DFT results

When trigonal Se (P3121) is calculated with PBE, the calculated band gap is 0.9 eV. When it is measured, the band gap is 1.74 eV.